Calculated properties

| Crystal | Symmetry | System | Method | Ionisation energy [eV] |
|---|---|---|---|---|
| (001)-oriented Sr$_{4}$BiNTe surface | P4/nmm, #129 | - | r²SCAN+rVV10 | 3.16 |
| Cs2Mg2W3O12 | P213 | (100) surface | DFT-r2SCAN | 6.46 |
| Ag5SbS4 | Cmc21 | (100) surface | r²SCAN+rVV10 | 5.25 |
| SrBPO5 | P3121 | (10-10) surface | DFT-r2SCAN | 7.08 |
| K2CuP | Cmcm | (100) surface | DFT-r2SCAN | 1.46 |
| LiCaP | Pnma | (210) surface | r²SCAN+U | 4.26 |
| (10-14)-oriented calcite-type TiBO$_{3}$ surface | - | - | DFT-r2SCAN | 4.06 |
| (11-1)-oriented GaNbI$_{8}$ surface | C2/m, #12 | - | r²SCAN+U | 6.42 |